{"compound": "monoclinic Ni1 Se4 V2", "space_group": "#12", "system": "(010) facet, d_slab = 8.3 Å", "method": "SG4", "remark": "doubtful: it includes the strain energy of another functional's geometry", "surface energy per unit area [J/m2]": 0.77}
{"compound": "hexagonal Co6 Si4 Zr1", "space_group": "#187", "system": "neutral silicon on the cobalt site (12-fold site), simulation box of 33 atoms", "method": "DFT-LDA", "N(E) within ~0.4 eV of E_F [states/eV per atom]": 0.630}
{"compound": "Cs2SrSn2S4", "space_group": "C2/m", "system": "(110) surface, 7.9 Å film", "method": "DFT (PBEsol)", "surface energy per unit area [J/m2]": 0.23}
{"compound": "alpha-cristobalite GeO2", "space_group": "P41212", "method": "r2SCAN meta-GGA", "hole effective mass (harmonic mean over directions) [m0]": 2.639}
{"compound": "orthorhombic Hf3 Mn1 Zr2", "space_group": "#65", "system": "(100) facet, d_slab = 4.9 Å", "method": "DFT (PBEsol)", "surface energy per unit area [J/m2]": 1.61}
{"compound": "cubic Ca1 Cu3 O12 Sn4", "space_group": "#204", "system": "oxygen-site nitrogen, 1 out of 24", "method": "r2SCAN meta-GGA", "a-axis lattice constant [Å]": 7.664, "mean dopant-site bond length (CN = 3) [Å]": 2.006, "volume change per atom [%]": 0.018}
{"compound": "B2 VRu", "space_group": "#221", "system": "vanadium-site cobalt, 1 out of 16", "method": "AM05", "remark": "doubtful: it includes the strain energy of another functional's geometry", "energy of substitution [eV]": 0.29}
{"compound": "HfTiSnS6", "space_group": "R3", "method": "rVV10", "remark": "without LO-TO splitting", "ω_max(Γ) [cm^-1]": 324}
{"compound": "chalcopyrite silver indium ditelluride", "system": "indium-site molybdenum, 1 out of 8", "method": "Hartree-Fock", "total magnetic moment per cell [μ_B]": 1, "maximum spin magnetic moment on a single atom [μ_B]": 0.945}
{"compound": "rhombohedral C1 Ge4", "space_group": "#166", "system": "(11-20) facet, d_slab = 7.4 Å", "method": "r2SCAN meta-GGA", "work function [eV]": 4.76}
{"compound": "monoclinic Ca2 Hf1 O6 Pb1", "space_group": "#14", "system": "(010) facet, d_slab = 8.7 Å", "method": "HSE06 hybrid DFT", "CBM depth below vacuum [eV]": 3.98}
{"compound": "tetragonal Au1 In2 Ti1", "space_group": "#123", "method": "SevenNet-0 (machine-learned potential)", "cell volume per atom [Å^3/atom]": 19.9}
{"compound": "rhombohedral S2 Se2 Ta1 W1", "space_group": "#160", "system": "selenium-site chlorine (next to 3 W), 1 out of 8", "method": "optB88-vdW", "remark": "doubtful: the average over energy may be far from the value at the Fermi level itself, and can even change the other way", "N(E) within ~0.4 eV of E_F [states/eV per atom]": 0.418}
{"compound": "tetragonal Br1 Sb1 Sr2", "space_group": "#141", "method": "HSE06 hybrid DFT", "B_0 [GPa]": 24}
{"compound": "monoclinic C4 Hf6 N3 Nb1", "space_group": "#8", "system": "neutral carbon vacancy (site 3 of 4), simulation box of 42 atoms", "method": "HSE06 hybrid DFT", "N(E) within ~0.4 eV of E_F [states/eV per atom]": 0.192}
{"compound": "trigonal Co1 La1 O6 Po1", "space_group": "#149", "method": "r2SCAN meta-GGA", "remark": "doubtful", "hole effective mass (harmonic mean over directions) [m0]": 3.218}
{"compound": "tetragonal Ga1 Mn1 Sn1", "space_group": "#139", "method": "DFT (PBEsol)", "E_f [eV/atom]": -0.06}
{"compound": "Li6S2Se", "space_group": "C2/m", "system": "As substituting for S, 1 in 8", "method": "PBEsol+D3(BJ)", "total magnetic moment per cell [μ_B]": 1, "maximum spin magnetic moment on a single atom [μ_B]": 0.240}
{"compound": "tetragonal Ba2 Pd4 Sc1 Sn3", "space_group": "#115", "system": "neutral palladium on the tin site (5-fold site), 30-site supercell, all Δμ = 0 relative to the elemental phases", "method": "GAM", "remark": "doubtful: it includes the strain energy of another functional's geometry", "defect formation energy [eV]": 0.57}
{"compound": "tetragonal InBi (indium monobismuthide)", "space_group": "#129", "system": "(100) facet, d_slab = 7.3 Å", "method": "r²SCAN+D3(BJ)", "theoretical band gap [eV]": 0.00}
{"compound": "orthorhombic AgAlS2 (silver thioaluminate)", "space_group": "#33", "system": "sulfur-site chlorine (site 2 of 2), 1 out of 16", "method": "HSE06 hybrid DFT", "theoretical width of the largest electronic gap close to E_F [eV]": 3.074, "theoretical E_LUMO − E_HOMO [eV]": 0.000, "observed": "undoped AgAlS2 (chalcopyrite, I-42d): band gap 3.13 eV"}
{"compound": "CdI2-type titanium(IV) telluride", "method": "r²SCAN+D3(BJ)+SOC", "N(E) within ~0.4 eV of E_F [states/eV per atom]": 0.484}
{"compound": "orthorhombic B1 O2 Se1 Y1", "space_group": "#36", "method": "DFT (PBEsol)", "G_Hill [GPa]": 18.04, "VRH-averaged elastic modulus E [GPa]": 48.85, "Poisson's ratio (Voigt–Reuss–Hill average)": 0.354, "polycrystalline P-wave velocity [km/s]": 4.668, "v_t (polycrystal) [km/s]": 2.219}
{"compound": "tetragonal Co8 Ta1", "space_group": "#139", "system": "(101) facet, d_slab = 9.6 Å", "method": "HSEsol", "remark": "doubtful: it includes the strain energy of another functional's geometry", "surface energy per unit area [J/m2]": 2.40}
{"compound": "monoclinic Mo1 Ta3 W12", "space_group": "#12", "system": "tungsten-site zirconium (site 5 of 6), 1 out of 36", "method": "HSE06 hybrid DFT", "remark": "doubtful", "energy of substitution [eV]": 1.05}
{"compound": "rhombohedral Co3 Ga4", "space_group": "#166", "system": "cobalt-site iridium (11-fold site), 1 out of 12", "method": "DFT-LDA", "N(E) within ~0.4 eV of E_F [states/eV per atom]": 0.694}
{"compound": "triclinic Nb2 S6 Se4 Sn3", "space_group": "#1", "system": "tin-site vanadium (next to 4 S and 2 Se), 1 out of 6", "method": "rVV10", "remark": "doubtful: it relaxed to a cell whose proportions differ from the given one's by over 8%", "total magnetic moment per cell [μ_B]": 1, "maximum spin magnetic moment on a single atom [μ_B]": 0.951}
{"compound": "HfPdSi", "space_group": "Pnma", "system": "neutral Pd interstitial, 24-atom cell", "method": "HSE06 hybrid DFT", "theoretical E_LUMO − E_HOMO [eV]": 0.000}
{"compound": "trigonal As1 O6 Sb1 Sr1", "space_group": "#149", "system": "(11-20) facet, d_slab = 7.7 Å", "method": "HSE06 hybrid DFT", "ionisation energy [eV]": 8.24}
{"compound": "orthorhombic ordered Mg0.5Zn0.5O", "space_group": "#51", "system": "(100) facet, d_slab = 19.1 Å", "method": "HSE06 hybrid DFT", "surface energy per unit area [J/m2]": 0.83}
{"compound": "rhombohedral RbBiF6 (rubidium hexafluorobismuthate)", "space_group": "#148", "system": "(11-20) facet, d_slab = 15.7 Å", "method": "r2SCAN meta-GGA", "average nearest-neighbor distance ⟨d_NN⟩ [Å]": 2.118, "height difference between the highest and lowest nuclei in the film [Å]": 14.68, "shortest interatomic distance [Å]": 1.992}
{"compound": "In2Al5GaTeSe3S4", "space_group": "Cm", "method": "DFT-LDA", "remark": "doubtful: it includes the strain energy of another functional's geometry", "formation energy referenced to the Cm phases of In2Al5GaTe4S4 and In2Al5GaSe4S4 [meV per atom]": 0.307}